DFT results

monoclinic Fe4CoNiB4 in C2/m by HSE06 (remark: doubtful: the cell and its end members may not have kept one structure) -> energy of mixing from Fe2NiB2 and Fe2CoB2 in the Cmmm structure -20.87 meV/atom